Within r2SCAN, Ge_{Pd} in Pd2Ti (I4/mmm, tetragonal) (1 out of 18) is found to have a DOS within ~0.4 eV of E_F of 0.516 states/eV per atom.

Sn3In2Ba3 (Cmcm, orthorhombic) was studied in r2SCAN, where its enthalpy of formation equals -0.70 eV atom⁻¹.

Within HSE06, Au_{Ag} (next to 2 Ag, 6 Al, 2 Mo and 2 Nb) in Al4Ag2MoNb (Pmm2, orthorhombic) (1 out of 8) is found to have a DOS within ~0.4 eV of E_F of 0.496 states/eV per atom.

Within PBEsol, a neutral Se vacancy in ScGeSe (P4/nmm) (24-atom cell, from the pure elements) is found to have a formation energy E_f of 2.24 eV.